Calculated properties

PET-MAD-S 1.6 (machine-learned potential) run on GaInNAs (Cm, monoclinic) finished: wavenumber of the lowest-lying optical phonon at the Brillouin zone centre (negative if imaginary) = 50.35 1/cm
Stillinger-Weber (force field) run on Hg2SSe (P3m1, trigonal), -3.6% equibiaxial strain in (0001), other strain components zero finished: wavenumber of the lowest-lying optical phonon at the Brillouin zone centre (negative if imaginary) = 49.50 1/cm
rigid-ion Morse (force field) run on tetragonal barium titanate, +2% equibiaxial strain in (001), other strain components zero (remark: doubtful) finished: wavenumber of the lowest-lying optical phonon at the Brillouin zone centre (negative if imaginary) = 179.5 1/cm
GFN1-xTB (tight binding) run on 4H-silicon carbide, [0001] axis strained by -2.4%, remaining dimensions unchanged finished: wavenumber of the lowest-lying optical phonon at the Brillouin zone centre (negative if imaginary) = 165.4 1/cm
PBE run on zinc-blende aluminum nitride, +1.6% equibiaxial strain in (110), other strain components zero finished: wavenumber of the lowest-lying optical phonon at the Brillouin zone centre (negative if imaginary) = 599.0 1/cm, average electronic part of the relative permittivity = 4.688, zero-frequency electronic refractive index (directional average) = 2.165; vs observed: unstrained AlN (wurtzite, P63mc): refractive index = 2.15 (300 K, infrared); unstrained AlN (zinc blende, F-43m): electronic permittivity = 4.2
LDA run on Al2AsP (P-4m2, tetragonal), uniaxial strain ε = -3% along [001] finished: wavenumber of the lowest-lying optical phonon at the Brillouin zone centre (negative if imaginary) = 113.4 1/cm
PBEsol run on lanthanum dialuminide (P6/mmm, hexagonal) finished: wavenumber of the lowest-lying optical phonon at the Brillouin zone centre (negative if imaginary) = 147.5 1/cm
PET-MAD-S 1.6+D3(BJ) (machine-learned potential) run on stannite-type InZn2CuSe4 finished: wavenumber of the lowest-lying optical phonon at the Brillouin zone centre (negative if imaginary) = 62.40 1/cm
rVV10 run on GaSBr (Pmmn, orthorhombic) finished: wavenumber of the lowest-lying optical phonon at the Brillouin zone centre (negative if imaginary) = -108.8 1/cm
SevenNet-l3i5 (machine-learned potential) run on HfMnO3 (R-3, rhombohedral) finished: wavenumber of the lowest-lying optical phonon at the Brillouin zone centre (negative if imaginary) = 105.0 1/cm
r2SCAN+D3(BJ) run on trigonal tellurium (P3221, trigonal) finished: wavenumber of the lowest-lying optical phonon at the Brillouin zone centre (negative if imaginary) = 89.49 1/cm
PBE run on B1 scandium monosulfide, biaxial ε_∥ = +3%, (111) plane finished: wavenumber of the lowest-lying optical phonon at the Brillouin zone centre (negative if imaginary) = 283.2 1/cm